First-principles data

At the GGA-PBE level, La₂MnCo₆ (I4₁/amd, No. 141) shows a formation energy per atom of 0.05 eV/atom.
According to r2SCAN meta-GGA, LaPt₂B₂C (I4/mmm, No. 139) has a magnetization M of 0.00 μ_B/atom.